Calculated properties

Compound, Symmetry, System, Theory, Remark, Density of states within about 0.2 eV of the Fermi level [states/eV per atom]
Sc3CoC4, "Immm, orthorhombic", -, PBEsol, -, 0.376
hexagonal MoP, -, "(11-20) surface plane, slab thickness = 4.9 Å", r2SCAN+SOC, doubtful, 0.342
Al3N2As, "P3m1, trigonal", "(11-20) surface plane, slab thickness = 9.8 Å", PBE, -, 0.058
HfTi5N6, "C2/m, monoclinic", "(100) surface plane, slab thickness = 13.6 Å", PBEsol, -, 0.411
WZrSi2, Pmc21, "(010) surface, 10.0 Å film", r2SCAN, -, 0.479
Td-WTe2, -, "ultrathin sheet, 2-layer-thick film", r2SCAN+rVV10, -, 0.150
PtTe2, -, "(10-10)-cut slab, approximately 10 Å thick", PBEsol, -, 0.483
NbTi, "Cmmm, orthorhombic", "(100) surface plane, slab thickness = 4.8 Å", rev-vdW-DF2, -, 1.501